Computed values

crystal	symmetry	case	functional	energy relative to the R3m phase [meV atom⁻¹]
4H-SiC	P63mc	started as P63mc (form 1)	PET-MAD-S 1.6 (machine-learned potential)	1.47